Calculated properties

| Compound | Symmetry | System | Functional | Incompressibility [GPa] |
|---|---|---|---|---|
| marcasite manganese diantimonide | - | no spin | DFT (r2SCAN) | 103 |
| MoWTiB₆ | R3m | - | DFT (r2SCAN) | 301 |
| Pd₂RuNb | P4/mmm | - | DFT (r2SCAN) | 241 |
| Al₂TlPd₅ | P4/mmm | - | DFT (r2SCAN) | 148 |